Calculated properties

[DFT-PBE] Mn2PBr (P3m1) (remark: not the ground state; doubtful: it includes the strain energy of another functional's geometry): formation energy from the elements = 0.02 eV per atom
[PET-OMat-S (machine-learned potential)] Zr4Nb2C3N3 (P-3m1), P-3m1 atomic arrangement with 33% mixed pairs: formation energy from the elements = -1.21 eV per atom